Computed values

- Hf0.5Zr0.5O2 in the polar orthorhombic Pca2_1 phase, (111) film with ε_xx = ε_yy = 0% in the film plane, one Hf16Zr16O64 SQS supercell, all polar units switched together via the tetragonal phase: r²SCAN+rVV10 V/N_cation at the transition state 33.49 Å³, computed E_g (at the transition state) 4.88 eV
- pre-reactive complex in the gas-phase insertion reaction of TaF5 with SiF2 to give Ta(SiF3)F4, spin multiplicity 1: PW6B95-D3(BJ)//ωB97X-D3(BJ) (remark: not checked against measurements) ΔH(298 K) relative to separated reactants -62.2 kJ mol⁻¹
- Si(SiH3)3-F + H2O (aqueous Si-F cleavage assisted by NH3, cluster model of halogen-etched Si), associative attack at 1 molar etchant, with 3 more water molecules included explicitly: ωB97M-V/C-PCM//B3LYP-D4 (remark: this method missed its lab check; the change with temperature is unreliable) log₁₀(k_TST/s⁻¹) per bond (80 °C, [etchant] = 1 M) 5.7
- α-cristobalite SiO2(101) terminated by 4.9 non-geminal single silanol groups per nm², reaction O-SiH(NMe2)2* + H → O-SiH(NMe2)* + HNMe2 (ligand's removal by a hydrogen atom; following O-H* + SiH(NMe2)3 → O-SiH(NMe2)2* + HNMe2; the grafted Si is bonded to one O of the surface), periodic surface cell, 1.63 nm²: HSE06-D3(BJ)//r²SCAN+rVV10 (remark: not checked against measurements; the saddle covers only part of the step) activation barrier from the adsorbed state 0.46 eV, transition-state energy relative to the separated reactants 0.46 eV, E_b,rev referenced to the adsorbed products 0.06 eV, overall energy barrier including desorption (largest rise from any state to a later one) 0.46 eV